First-principles data

Calculations on Ge-Si bond breaking by OH⁻(aq) in SiGe modeled as a Ge(SiH3)(OH)2-SiH3 cluster (associative pathway, 6 additional explicit waters, etchant concentration 1 mol/L) with ωB97M-V/SMD//B3LYP-D4 (remark: this method missed its lab check) yield a product complex (PC) electronic energy relative to infinitely separated reactants of -82.9 kJ/mol. Calculations on neutral Si–O bond hydrolysis in Si(OH)F2–OSiH3 (SiO2 cluster model) in water (extra explicit H2O: 2, medium: pure water, mechanism: associative) with ωB97M-V/SMD//B3LYP-D4 (remark: this method missed its lab check) yield a product complex (PC) electronic energy relative to infinitely separated reactants of -33.9 kJ/mol. Calculations on aqueous Ta-O scission with the HF/H3O⁺ pair as the etchant (TaO(OH)2-OTaO(OH)2 cluster for Ta2O5) (extra explicit H2O: 3, etchant: 1 mol/L, preassociated, pathway: metal binds incoming ligand first) with ωB97M-V/SMD//B3LYP-D4 (remark: this method missed its lab check; includes the metal's uptake of water; the metal may hold too few waters; forms with a further bridge, which can be much lower, were left out) yield a product complex (PC) electronic energy relative to infinitely separated reactants of -200.1 kJ/mol. Calculations on Ga-O bond breaking by H2PO4⁻(aq) in Ga2O3 modeled as a Ga(OH)2(H2O)-OGa(OH)2(H2O) cluster (3 additional explicit water molecules, 1 M etchant, pathway in which the metal first binds the incoming group) with ωB97M-V/SMD//B3LYP-D4 (remark: this method missed its lab check; includes the metal's uptake of water; the metal may hold too few waters; forms with a further bridge, which can be much lower, were left out) yield a product complex (PC) electronic energy relative to infinitely separated reactants of -116.5 kJ/mol. Calculations on the aqueous oxidation of the Si-P bond of Si(OH)3-PH2 (a cluster model of phosphorus-doped silicon) by peracetic acid (stepwise oxidation mechanism, 3 additional explicit waters, etchant concentration 1 mol/L) with ωB97M-V/SMD//B3LYP-D4 (remark: this method missed its lab check) yield a product complex (PC) electronic energy relative to infinitely separated reactants of -477.6 kJ/mol. Calculations on the aqueous cleavage of the Zr-N bond of ZrF3-NH2 (a cluster model of the oxidised surface of a nitride of Zr) by H2O2 (keeping its O-O bond) (3 further explicit waters, etchant at 1 mol/L, a path on which the metal first binds the new group) with ωB97M-V/SMD//B3LYP-D4 (remark: this method missed its lab check; includes the metal's uptake of water; the metal may hold too few waters) yield a product complex (PC) electronic energy relative to infinitely separated reactants of -236.7 kJ/mol. Calculations on W-O bond breaking by H2PO4⁻(aq) in WO3 modeled as a WO2(OH)-OWO2OH cluster (3 additional explicit water molecules, 1 M etchant, pathway in which the metal first binds the incoming group) with ωB97M-V/SMD//B3LYP-D4 (remark: this method missed its lab check; includes the metal's uptake of water; the metal may hold too few waters; forms with a further bridge, which can be much lower, were left out) yield a product complex (PC) electronic energy relative to infinitely separated reactants of -129.3 kJ/mol. With ωB97M-V/SMD//B3LYP-D4, we obtain for the OH⁻-induced splitting of the Si–N bond of the water-solvated silicon nitride cluster Si(NH2)2F-NHSiH3 (associative pathway, 6 additional explicit waters, etchant concentration 1 mol/L) (remark: this method missed its lab check) a product complex (PC) electronic energy relative to infinitely separated reactants of -122.0 kJ/mol.